Calculated properties

* gaseous CoCp(chd), name: (1,3-cyclohexadiene)(cyclopentadienyl)cobalt: ωB97X-D3(BJ) Hirshfeld charge on Co 0.09 e, net Hirshfeld charge on the C₅H₅ ligand -0.02 e, Hirshfeld charge on the 1,3-cyclohexadiene ligand -0.07 e